First-principles data

When a Mo interstitial defect in monoclinic diarsenic triselenide (under the most favourable growth conditions for the dopant, Δμ_Mo = -1.8 eV relative to the elemental phase) is calculated with r2SCAN+rVV10 with HSE06 band edges (remark: a lower state may be missing; not checked against measurements), the formation energy (charge +3, Fermi level at VBM) is 0.94 eV, the formation energy (charge +2, Fermi level at VBM) is 1.54 eV, the formation energy (charge +1, Fermi level at VBM) is 2.14 eV, the formation energy (charge 0, Fermi level at VBM) is 3.02 eV, the formation energy (charge -1, Fermi level at VBM) is 4.29 eV and the formation energy (charge -2, Fermi level at VBM) is 5.88 eV.
When interstitial Ta in wurtzite AlN (P63mc) (in the growth that favours it most, with chemical potentials relative to the elements of -0.18 eV for Ta) is calculated with r2SCAN with HSE06 band edges (remark: a lower state may be missing; the guest may have taken a host atom's site; an unsure finite-size correction; not checked against measurements), the formation energy (charge +4, Fermi level at VBM) is -0.32 eV.